Computed values

1. GaTi3N2 (space group P63/mmc, no. 194): r²SCAN, harmonic lowest optical phonon at Γ (negative if imaginary) by r2SCAN 83 cm⁻¹, highest phonon at Γ without the LO shift by r2SCAN 566 cm⁻¹, lowest phonon among the waves that double the cell (negative if imaginary) by r2SCAN 45 cm⁻¹, most imaginary phonon (negative, or 0 if there is none) by r2SCAN 0 cm⁻¹, top of the phonon spectrum by r2SCAN 596 cm⁻¹, mean phonon frequency by r2SCAN 339 cm⁻¹
2. Sr3Nb2O7 (space group P42/mnm, no. 136): r²SCAN, harmonic lowest optical phonon at Γ (negative if imaginary) by r2SCAN 46 cm⁻¹, highest phonon at Γ without the LO shift by r2SCAN 739 cm⁻¹, lowest phonon among the waves that double the cell (negative if imaginary) by r2SCAN 26 cm⁻¹, most imaginary phonon (negative, or 0 if there is none) by r2SCAN 0 cm⁻¹, top of the phonon spectrum by r2SCAN 739 cm⁻¹, mean phonon frequency by r2SCAN 296 cm⁻¹